{"compound": "rock-salt GeC", "space_group": "Fm-3m", "system": "+3% biaxial strain in the (001) plane, other dimensions held", "method": "PET-OMat-S (machine-learned potential)", "softest optical mode frequency at q = 0 (negative if unstable) [cm^-1]": -157.4}